Al5PdY3 (P-62m, #189) by MACE-MPA-0 (machine-learned potential) → K_0 83 GPa
Pd2Rb3CsSe4 (Cm, #8) by hybrid DFT (HSE06) → K_0 28 GPa